Calculated properties

A neutral selenium-site vacancy (site 2 of 5) in ZrTi4Se10 (P-3m1) (calculated in a cell of 45 atoms) was studied in DFT (LDA), where its DOS within ~0.4 eV of EF equals 0.457 states/eV per atom.